Q: What does RPBE//r2SCAN+rVV10 give for the etch step (*O)2SiF2 + HF(g) + HF(g) → (*O)SiF3 + *OH + HF(g) (HF breaking the Si-O back bond, with a second HF as the proton's relay; once the site has reacted with 1 HF) on a-SiO$_2$ surface, OH coverage 4.1 nm⁻² (site with one Si atom initially bonded to two F (1.57, 1.57 Å) and two O (1.61, 1.61 Å), 1.45 nm² surface cell) (remark: not checked against measurements; one patch of a glass that a learned potential made; one site of one small amorphous model; the surface is metastable, as it has a lower form)?
A: The combined adsorption energy of the two reactant molecules before reaction (negative = exothermic) is -0.66 eV, the reaction energy from the separated reactants to the separated products is -0.38 eV, the overall reaction energy at the most favorable site found, separated reactants to separated products is -0.44 eV, the energy of the adsorbed product state with respect to the separated reactants is -0.56 eV and the energy to desorb the gaseous product is 0.18 eV.